CoCu in C2/m, R-3m order | DFT (PBE) | net magnetization 0.80 μB/atom
MoGa4 in Immm, on the lattice of CrGa4 | DFT (PBEsol) | net magnetization 0.10 μB/atom
MgCd₂Mn₃Te₆ in P4/mmm | DFT (LDA) | net magnetization 1.16 μB/atom
Co₃Ni in Pm-3m | DFT (PBEsol) | net magnetization 1.39 μB/atom
RuCo₅ in P2/m, +1% uniaxial strain along [010], other dimensions held | revPBE | net magnetization 1.45 μB/atom
MnPtAgPb in F-43m | DFT (LDA) | net magnetization 1.02 μB/atom
LiMnF₃ in R-3c | hybrid DFT (HSE06) (remark: not the ground state) | net magnetization 1.00 μB/atom
Lu5Ni2Bi in I4/mcm | DFT (PBE) | net magnetization 0.00 μB/atom
RuCo₃Si₄ in R3 | DFT (LDA) | net magnetization 0.00 μB/atom
rocksalt chromium nitride | LDA (VWN) (remark: not the ground state) | net magnetization 0.73 μB/atom
VZrSe₄, nanosheet, +3.6% biaxial strain in its plane | DFT (PBE) | net magnetization 0.18 μB/atom
Mg₂V₂Nb₂O₉ in P-3c1 | PBE+U | net magnetization 0.00 μB/atom